DFT (r2SCAN) run on MgNb [C2/m, No. 12], no spin finished: volume = 20.3 Å³/atom
DFT (r2SCAN) run on Zr₃Be₃Si₂B [P6̄2m, No. 189] finished: volume = 13.6 Å³/atom
DFT (r2SCAN) run on SrRu₂SiBi₂ [P2₁/m, No. 11] finished: calculated density = 8.61 g cm⁻³, E_hull (compound itself excluded from the hull) = 88 meV atom⁻¹, cohesive energy of the solid = 4.42 eV atom⁻¹, density of states at the Fermi energy = 0.48 per eV per atom
DFT (r2SCAN) run on FeAl₂Ge [Pmma, No. 51] finished: enthalpy of formation = -0.10 eV atom⁻¹
DFT (r2SCAN) run on Mg₂RhH₅ [P4/nmm, No. 129] finished: calculated density = 3.65 g cm⁻³, E_hull (compound itself excluded from the hull) = -24 meV atom⁻¹, cohesive energy of the solid = 2.95 eV atom⁻¹
DFT (r2SCAN) run on LuUOs4 [F-43m] finished: calculated density = 18.44 g cm⁻³, E_hull (compound itself excluded from the hull) = 76 meV atom⁻¹, cohesive energy of the solid = 7.26 eV atom⁻¹, density of states at the Fermi energy = 0.92 per eV per atom
PET-OMat, harmonic, on a structure that the potential relaxed and DFT didn't run on CoInSn₂ [C2/m, No. 12] finished: minimum optical mode frequency at Γ from a machine-learning force field (MLFF, imaginary modes negative) = 52 cm-1, MLIP highest zone-center phonon frequency without the non-analytical correction = 198 cm-1, phonon ω_min over cell-doubling q (ML potential, < 0 if imaginary) = 34 cm-1, wavenumber of the largest imaginary mode from a machine-learned force field (written as negative, 0 if absent) = 0 cm-1, maximum phonon frequency (machine-learning potential) = 207 cm-1, first moment of the normalised phonon DOS from a machine-learned potential = 121 cm-1
r2SCAN+U+rVV10 run on (H₃O)FeO(AsF₆)₂ [Pnma, No. 62] finished: modulus of elasticity in shear = 18 GPa, E = 44 GPa
hybrid DFT (HSE06) run on tetragonal WO3 [P4/ncc] finished: calculated band gap Eg = 2.40 eV [experiment: WO3 (P21/c): band gap 2.7 eV (indirect)]
DFT (r2SCAN) run on Ir2Au3 [Pmmn] finished: enthalpy of formation = 0.03 eV atom⁻¹
DFT (r2SCAN) run on LiCo2Rh [P4/mmm] finished: enthalpy of formation = 0.08 eV atom⁻¹
DFT (r2SCAN) run on LaAu₃C₃ [P3m1, No. 156] finished: calculated density = 10.32 g cm⁻³, E_hull (compound itself excluded from the hull) = 45 meV atom⁻¹, cohesive energy of the solid = 5.69 eV atom⁻¹, density of states at the Fermi energy = 0.23 per eV per atom